Computed values

At the HSE06+D3 level, a 2D sheet of indium tribromide (space group C2/m) (1 layer) shows an average nearest-neighbor distance of 2.691 Å, a thickness d from the bottommost to the topmost atom of 3.102 Å and a unit-cell edge length a of 6.800 Å.

At the DFT-r2SCAN level, Th₂Al₂C₃(010) (space group Pnnm) (17.3 Å film) shows an average nearest-neighbor distance of 2.161 Å, an extent of the slab's atomic coordinates along the surface normal of 15.13 Å and a minimum interatomic distance of 1.938 Å.

According to DFT-r2SCAN, the (10-10) surface of Sc2Zr3N4 (space group P-3m1) (8.3 Å film) has an average nearest-neighbor distance of 2.146 Å, an extent of the slab's atomic coordinates along the surface normal of 7.122 Å and a minimum interatomic distance of 2.019 Å.

At the DFT-r2SCAN level, Y₅Bi₄Se(100) (space group I4/m) (9.7 Å film) shows an average nearest-neighbor distance of 2.996 Å, an extent of the slab's atomic coordinates along the surface normal of 9.335 Å and a minimum interatomic distance of 2.956 Å.

According to DFT-r2SCAN, the (11-20) surface of CaSb (space group R3m) (4.8 Å film) has an average nearest-neighbor distance of 2.969 Å, an extent of the slab's atomic coordinates along the surface normal of 2.989 Å and a minimum interatomic distance of 2.923 Å.

At the DFT-r2SCAN level, NbPt₆Ni₂(100) (space group C2/m) (22.0 Å film) shows an average nearest-neighbor distance of 2.633 Å, an extent of the slab's atomic coordinates along the surface normal of 20.92 Å and a minimum interatomic distance of 2.522 Å.

According to DFT-PBEsol, a thin (110)-oriented layer of Zr₃Ti₂Zn (about 9 Å thick, with V for the outermost Ti) has an average nearest-neighbor distance of 2.778 Å, a thickness d from the bottommost to the topmost atom of 6.540 Å and a minimum distance d_min from a substitution site to any atom in the rest of the slab of 2.701 Å.

At the DFT-HSE06 level, the (11-20) surface of SrPb2Te3 (space group P-3m1) (4.6 Å film) shows an average nearest-neighbor distance of 3.031 Å, an extent of the slab's atomic coordinates along the surface normal of 2.380 Å and a minimum interatomic distance of 2.987 Å.

At the DFT-r2SCAN level, YNi₂SiP(100) (space group I4mm) (7.7 Å film) shows an average nearest-neighbor distance of 2.354 Å, an extent of the slab's atomic coordinates along the surface normal of 6.136 Å and a minimum interatomic distance of 2.175 Å.

According to DFT-r2SCAN, Ti₂Nb₂In(110) (space group C2/m) (12.7 Å film) has an average nearest-neighbor distance of 2.719 Å, an extent of the slab's atomic coordinates along the surface normal of 11.52 Å and a minimum interatomic distance of 2.586 Å.

At the DFT-r2SCAN level, NiAl₂(100) (space group I4/mmm) (8.0 Å film) shows an average nearest-neighbor distance of 2.392 Å, an extent of the slab's atomic coordinates along the surface normal of 6.538 Å and a minimum interatomic distance of 2.308 Å.

At the DFT-r2SCAN level, YCo₂Ge₂(100) (space group P4/nmm) (4.0 Å film) shows an average nearest-neighbor distance of 2.408 Å, an extent of the slab's atomic coordinates along the surface normal of 2.345 Å and a minimum interatomic distance of 2.317 Å.

At the r²SCAN+D3(BJ) level, a sheet of Pt3Sn2SeS9 (space group Cm) (2 layers) shows an average nearest-neighbor distance of 2.421 Å, a thickness d from the bottommost to the topmost atom of 8.646 Å and a mean interlayer d-spacing of 5.613 Å.

At the DFT-r2SCAN level, LaPd₄Sn₆(001) (space group I4̄2m) (5.0 Å film) shows an average nearest-neighbor distance of 2.759 Å, an extent of the slab's atomic coordinates along the surface normal of 3.999 Å and a minimum interatomic distance of 2.688 Å.

According to DFT-PBEsol, a (001) film of Ta2W (about 10 Å thick, with Nb for the outermost Ta) has an average nearest-neighbor distance of 2.726 Å, a thickness d from the bottommost to the topmost atom of 7.876 Å and a minimum distance d_min from a substitution site to any atom in the rest of the slab of 2.703 Å.

According to DFT-PBEsol, HfFe₂Ge(110) (space group Fm3̄m) (8.4 Å film) has an average nearest-neighbor distance of 2.502 Å, an extent of the slab's atomic coordinates along the surface normal of 6.553 Å and a minimum interatomic distance of 2.460 Å.